{"formula": "Mo3Al intermetallic", "sg": "Pm-3n, no. 223", "case": "Li_Al defect", "xc": "r²SCAN", "Bader charge of Li [e]": 0.81, "magnetic moment of Li [μB]": 0, "relaxation volume [Å³]": -2.2, "shortest Li-Mo distance [Å]": 2.75}
{"formula": "TiC", "sg": "Fm-3m", "case": "Li migration by the vacancy mechanism, on Ti's site, paired with a vacancy of Ti", "xc": "r²SCAN", "Bader charge of Li (in the lowest state) [e]": 0.86, "magnetic moment of Li (in the lowest state) [μB]": 0, "relaxation volume (in the lowest state) [Å³]": -0.2, "shortest Li-C distance (in the lowest state) [Å]": 2.13}
{"formula": "monoclinic HfO2", "sg": "P21/c", "case": "Ca on Hf's site next to interstitial Li, charge -1, atom: Li with 5 O at 1.89 to 2.26 Å, 1 Ca at 2.33 Å and 1 Hf at 2.63 Å, part of the defect", "xc": "r²SCAN", "Bader charge of Li (ground state) [e]": 0.84}